Simulation summary

formula, case, functional, vibrational frequency of C in the fixed host (lower of two modes across the path) [cm⁻¹], vibrational frequency of C in the fixed host (higher of two modes across the path) [cm⁻¹]
saddle-point geometry for C migrating into the ferromagnetic Ni(111) surface, "2.1 C/nm², most stable surface site ↔ most stable subsurface site within the top 2.15 Å", rev-vdW-DF2, 772, 809